We ran PBEsol ΔSCF on HSE06 geometries on an As atom (bonded to 1 Si at 2.42 Å and 3 In at 2.67 to 2.74 Å; bonded to the added Si; 1.9 Å into the InAs from the interface) at an In dangling bond (backed by two As and one O) with Si in place of the In (charge +1; spin moment 1 μB; 0.1 Å into the InAs from the interface) in a stack of HfO₂ on InAs(001) with In termination (remark: atoms' shifts narrowly missed their lab check; one small model of the interface) and found that its As 3d binding-energy shift excluding final-state screening, vs. the same atom with no defect is 0.18 eV and its final-state relaxation contribution to the As 3d BE shift vs. the same atom with no defect is -0.02 eV.